First-principles data

- 2H-tungsten disulfide in P6₃/mmc: GFN1-xTB (tight binding) (remark: doubtful: it relaxed to a cell whose proportions differ from the given one's by over 8%) bulk modulus K 63 GPa [lab value: bulk modulus 61 GPa]
- fcc technetium: PW91 bulk modulus K 294 GPa [lab value: Tc (hcp, P63/mmc): bulk modulus 278 GPa (polycrystal, 298 K)]
- Cu₂InGaO₄ in P3̄m1: PBE+U bulk modulus K 126 GPa
- zinc-blende gallium phosphide in F4̄3m: PET-MAD-S 1.6 (machine-learned potential) bulk modulus K 78 GPa [lab value: bulk modulus 88 GPa (293 K)]